Computed values

compound; symmetry; case; method; remark; result
MnAu; Pm3̄m; under uniaxial strain of -0.5% in the [001] direction; PET-OMat-S (machine-learned potential); -; "elastic strain energy 0.009 meV/atom; uniaxial stress (tension positive) -0.057 GPa"
MgSiO3; Cm; -0.75% biaxial strain in the (100) plane; DFT-PBEsol; -; "elastic strain energy 0.336 meV/atom; average in-plane stress (tensile positive) -0.960 GPa"
BiSbSe2Te; -; sheet, +1% biaxial strain in its plane; PET-OMat-S (machine-learned potential); -; "elastic strain energy 1.363 meV/atom; average in-plane stress (tensile positive) 0.694 N/m"
In2GaAlO6; R3; +3% uniaxial strain along [11-20]; DFT-PBEsol; -; "elastic strain energy 7.374 meV/atom; uniaxial stress (tension positive) 7.644 GPa"
AlGaHfMoO₈; Cm; (010) biaxial strain, ε = -2.4%; DFT-r2SCAN; -; "elastic strain energy 16.78 meV/atom; average in-plane stress (tensile positive) -9.289 GPa"
WMo₂S₆; -; nanosheet, +1.6% in-plane biaxial strain; Stillinger-Weber (force field); -; "elastic strain energy 6.059 meV/atom; average in-plane stress (tensile positive) 2.070 N/m"
CdZnO2; P3m1; +2.25% biaxial strain in the (0001) plane; DFT-PBE; -; "elastic strain energy 5.872 meV/atom; average in-plane stress (tensile positive) 2.917 GPa"
InGaAlP₃; Imm2; (001) biaxial strain, ε = +3%; MACE-MPA-0 (machine-learned potential); -; "elastic strain energy 13.04 meV/atom; average in-plane stress (tensile positive) 2.947 GPa"
ordered Cd₀.₅Zn₀.₅Te; P4̄m2; under uniaxial strain of -1% in the [100] direction; MACE-MPA-0 (machine-learned potential); -; "elastic strain energy 0.457 meV/atom; uniaxial stress (tension positive) -0.441 GPa"
α-magnesium sulphate; -; under +5.4% shear between [010] and [100]; CHGNet 0.3.0 (machine-learned potential); -; "elastic strain energy 3.535 meV/atom; τ 1.769 GPa"
Ba₂LaNbO₆; C2/m; under biaxial strain of +1.5% in the (010) plane, other dimensions fixed; DFT-PBEsol; -; "elastic strain energy 6.046 meV/atom; average in-plane stress (tensile positive) 4.273 GPa"
ordered Mg₀.₂Cd₀.₈Te; Imm2; under biaxial strain of +3.6% in the (010) plane, other dimensions fixed; DFT-PBE; doubtful; elastic strain energy 20.40 meV/atom
ordered Sn₀.₂₅Ge₀.₂₅Si₀.₅O₂; Pm; (001) biaxial strain, ε = +0.75%; SevenNet-l3i5+D3(BJ) (machine-learned potential); -; "elastic strain energy 1.224 meV/atom; average in-plane stress (tensile positive) 2.797 GPa"
ordered AlAs₀.₅Sb₀.₅; P4̄m2; under uniaxial strain of -3% in the [100] direction; SevenNet-l3i5 (machine-learned potential); -; "elastic strain energy 4.930 meV/atom; uniaxial stress (tension positive) -1.974 GPa"
Na₂PO₈Cl; P3; under uniaxial strain of -3% in the [0001] direction; RPBE; doubtful: it relaxed to a cell whose proportions differ from the given one's by over 8%; "elastic strain energy 1.167 meV/atom; uniaxial stress (tension positive) -0.403 GPa"
rock salt germanium carbide; Fm3̄m; (001) biaxial strain, ε = +3%; PET-OMat-S (machine-learned potential); -; "elastic strain energy 17.41 meV/atom; average in-plane stress (tensile positive) 8.214 GPa"
SnSb2Te4; -; sheet, +3% biaxial strain in its plane; DFT-PBE; -; "elastic strain energy 12.29 meV/atom; average in-plane stress (tensile positive) 2.616 N/m"
cobalt(IV) oxide (CoO₂); -; nanosheet, uniaxial ΔL/L0 = +1.6% along the in-plane direction orthogonal to a shortest lattice vector; PET-OMat-S (machine-learned potential); -; "elastic strain energy 2.372 meV/atom; 2D uniaxial stress σ (positive in tension) 1.980 N/m"
ordered Sn₀.₂Si₀.₈C; R3m; under uniaxial strain of +1.6% in the [0001] direction; MACE-MPA-0 (machine-learned potential); -; "elastic strain energy 3.677 meV/atom; uniaxial stress (tension positive) 6.270 GPa"
MgZnO2; P3m1; -0.8% uniaxial strain along [0001]; MACE-MPA-0 (machine-learned potential); -; "elastic strain energy 0.287 meV/atom; uniaxial stress (tension positive) -0.923 GPa"
titanium mononitride (TiN); -; ε = +1.6% along [001], all other strain components zero; PET-MAD-S 1.6 (machine-learned potential); -; "elastic strain energy 3.727 meV/atom; uniaxial stress (tension positive) 7.786 GPa"
MnFePtNi₉; Amm2; under uniaxial strain of +1.5% in the [100] direction; PET-OMat-S (machine-learned potential); -; "elastic strain energy 1.118 meV/atom; uniaxial stress (tension positive) 2.111 GPa"
gallium(III) arsenide (GaAs); -; (001) biaxial strain, ε = -1%; SevenNet-0 (machine-learned potential); -; "elastic strain energy 1.247 meV/atom; average in-plane stress (tensile positive) -0.844 GPa"
HfZr₂Ni₃Al₃; Amm2; (001) biaxial strain, ε = +1.5%; MACE-MPA-0 (machine-learned potential); -; "elastic strain energy 4.512 meV/atom; average in-plane stress (tensile positive) 2.949 GPa"